We ran r2SCAN on TaNb5As3P3 [No. 8] and found that its shortest Nb–neighbor distance in the first coordination shell is 2.526 Å and its longest Nb–neighbour distance in the first coordination sphere is 2.646 Å.
We ran PBEsol on TaNbO5 [No. 6] and found that its shortest Nb–neighbor distance in the first coordination shell is 1.871 Å and its longest Nb–neighbour distance in the first coordination sphere is 2.241 Å.
We ran r2SCAN on Nb2CN [No. 6] (-3% biaxial strain in the (100) plane) (remark: doubtful: the k-mesh, or the interpolation on it, may be too coarse) and found that its shortest Nb–neighbor distance in the first coordination shell is 2.107 Å.